Computed values

Crystal & Space group & Functional & ΔEf [eV per atom] \\
\hline
HfNiPd2 & P4/mmm & r2SCAN meta-GGA & -0.69 \\